Simulation summary

| Formula | Case | Functional | Remark | Calculated change in the band gap from the dopants' lattice strain alone [eV] |
|---|---|---|---|---|
| Si (Fd-3m) with Ti on 1.56% of the Si sites (7.7×10²⁰ cm⁻³) | periodic array of neutral dopants, at the undoped r2SCAN lattice | r²SCAN | not checked against measurements | 0.013 |
| GaAs (F-43m) with Pb on 3.12% of the Ga sites (6.9×10²⁰ cm⁻³) | periodic array of neutral dopants, at the undoped r2SCAN lattice | r²SCAN | not checked against measurements | -0.121 |
| In2O3 (Ia-3) with Mo on 3.12% of the In sites (9.5×10²⁰ cm⁻³) | periodic array of neutral dopants, site beside 6 O, at the undoped r2SCAN lattice, site symmetry -3 | r²SCAN | not checked against measurements; another form is close in energy, and other methods may prefer it | 0.008 |